Simulation summary

formula & system & method & polar angle θ of the displacement relative to c (defect Al) [degrees] \\
\hline
α-gallium nitride & aluminum–vacancy defect pair (AlGa–VGa), charge -3, C1 symmetry, local vibrational mode: the 3rd highest of 5 found about its light atoms, in a phonon gap & r²SCAN & 73 \\